Calculations on the chlorine interstitial at the interface between InAs and the GaSb(001) substrate (areal density 1.33 × 10¹⁴ cm⁻²) with HSE06 yield a shift of the band offsets (InAs less GaSb) of 0.17 eV.